First-principles data

Crystal, Space group, Case, Method, Theoretical Eg [eV], measured
monoclinic Si2Se3S, C2, -, PBEsol+D3(BJ), 1.95, -
monoclinic Ga3AlSbP3, Pm, -, LDA, 0.23, -
monoclinic Ba2Ca2Au4As3P, Cm, under an applied pressure of 2 GPa, HSE06, 0.00, -
orthorhombic Mg3ZnO4, Cmmm, -, r²SCAN, 4.21, -
B1 indium(III) arsenide, -, uniaxial [110] strain of -3%, HSE06, 0.00, "unstrained InAs (zincblende, F-43m): band gap 0.36 eV (298 K)"
monoclinic LaAuSe2, C2/m, -, PBEsol, 0.95, -
GaAl4N5, Imm2, -, r2SCAN+D4, 3.75, -
h-boron nitride, P63/mmc, under +4.5% shear between [1-100] and [0001], rev-vdW-DF2, 4.19, "unstrained BN (hexagonal (h-BN), P63/mmc): band gap 5.8 eV (reflection)"
LaYCu4, F-43m, on the lattice of LaYRu4, HSE06, 0.00, -
cubic Ti3Ag, Pm-3n, "(001)-plane biaxial strain: -3%, cell clamped out of plane", HISS, 0.00, -
BaMgCu2P2, P-3m1, -, r²SCAN, 0.00, -
orthorhombic Hf3SeS2, Cmcm, -, SOGGA11, 0.00, -